Calculated properties

Task: estimate the DFT (r2SCAN) result for Sn₄IrHf (P4/nbm, #125).
Answer: mass density 10.64 g/cm^3, decomposition energy (negative if stable) 222 meV per atom, crystal binding energy relative to isolated atoms 4.60 eV atom⁻¹ and DOS(E_F) 0.57 per eV per atom

Task: estimate the DFT (r2SCAN) result for Si₂P₃ (Imm2, #44).
Answer: magnetic moment per atom 0.00 Bohr magnetons per atom